Computed values

* LaRe4Ge2 (I41/amd), element: Ge: r2SCAN, harmonic root-mean-square displacement of Ge along one axis at 298 K by r2SCAN 0.063 Å